Computed values

Compound; Space group; System; Theory; Remark; Result
SrCuGaSi₂; I-4m2, #119; neutral Cᵢ, 25-site supercell; AM05; -; density of states within about 0.4 eV of the Fermi level 0.301 states/eV per atom
Y₄Hf₂As₅P; Cm, #8; -; PET-OMat-S (machine-learned potential); -; bulk modulus 91 GPa
Sr3MnN3; Cmcm; Pt substituting for Mn, 1 in 4; AM05; doubtful: it includes the strain energy of another functional's geometry; substitution energy 1.53 eV
Mg₄PtPdGe₂; P-6m2, #187; (11-20) surface plane, 4.4 Å thin film; r²SCAN+SOC; -; density of states within about 0.2 eV of the Fermi level 0.371 states/eV per atom
A15 Mo3Si; Pm-3n; Bi substituting for Mo, 1 in 24; HSE06; -; density of states within about 0.4 eV of the Fermi level 0.414 states/eV per atom
HfZrTi₂Sn₂S₁₂; P1, #1; -; PET-OMat-S+D3(BJ) (machine-learned potential); -; formation energy -1.17 eV/atom
Zr₃Pt₂AuAl₃; P-62m, #189; (10-10) surface plane, 17.7 Å thin film; r2SCAN; -; density of states within about 0.2 eV of the Fermi level 0.503 states/eV per atom
Cu₃NiTe₄; P-43m, #215; -; AM05; -; calculated band gap 0.00 eV
MgSn2As2; R-3m; (11-20) surface, 4.0 Å film; rVV10; -; surface energy 0.57 J/m2
ScNi; Pm-3m, #221; (110) surface plane, 17.7 Å thin film; HSE06; -; calculated band gap 0.00 eV
Ir3Rh3Pt2Al8; Fmm2; -; PET-OMat-S (machine-learned potential); -; bulk modulus 200 GPa
Ir₂RhGa₄; I4/mmm, #139; neutral Hᵢ, 28-site supercell; HISS; -; density of states within about 0.4 eV of the Fermi level 0.286 states/eV per atom
Sn5Ge3Si6; P1; neutral Ge-on-Si antisite (next to 1 Ge and 3 Sn), 28-atom cell; r²SCANh; -; "calculated widest gap near the Fermi level 0.623 eV; calculated gap between filled and empty levels 0.623 eV"
V₂CS; P6₃/mmc, #194; Cr(V), 1 out of 16; PBEsol; -; substitution energy 1.21 eV
CrCo2Ga; P4/mmm; neutral H interstitial, 32-atom cell, from the pure elements; r2SCAN; -; formation energy 0.00 eV
Ti₂PtCuAl₂; P-6m2, #187; -; EAM (force field); -; "elastic constant C44 8.67 GPa; Poisson's ratio (Hill average) 0.403; longitudinal speed of sound in a polycrystal 4.124 km/s; transverse speed of sound in a polycrystal 1.662 km/s; elastic Debye temperature 222.6 K"
EuAuAs; P6₃/mmc, #194; (11-20) surface plane, 6.6 Å thin film; PBEsol; -; "density of states within about 0.2 eV of the Fermi level 2.236 states/eV per atom; spin polarisation near the Fermi level 91.44 %; largest spin moment on one atom 6.813 μB"
Ti₄Nb₄Zn; I4/mmm, #139; (100) surface plane, 9.4 Å thin film; LDA; -; work function 3.15 eV
TiNbMo₂Al₁₂; I4/mmm, #139; neutral Nb(Al) (next to 8 Al, 2 Mo, 1 Nb and 1 Ti), 32-site supercell; HSE06; -; density of states within about 0.4 eV of the Fermi level 0.258 states/eV per atom
Zr₆TiBi₂; P31m, #157; neutral v(Bi), 27-site supercell; SCAN; -; density of states within about 0.4 eV of the Fermi level 0.841 states/eV per atom
MgInVCl₆; P312, #149; neutral vanadium self-interstitial, 27-atom supercell, elemental reference states; PBEsol; -; formation energy -0.29 eV
InAl₅As₂Sb₄; P3m1, #156; Si(Al) (site 3 of 5), 1 out of 20; HSE06; doubtful: a missing or small moment may come from starting with too little spin, or none; "calculated gap between filled and empty levels 0.000 eV; net spin moment of the cell 0.000 μB; largest spin moment on one atom 0.000 μB"
Nb₄AsP₃; Pm, #6; neutral v(Nb) (site 6 of 8), 32-atom supercell, elemental reference states; vdW-DF2; doubtful: it includes the strain energy of another functional's geometry; formation energy 2.84 eV
CoPt₂Cu; R3m, #160; (11-20) surface plane, 8.0 Å thin film; r2SCAN; -; work function 4.75 eV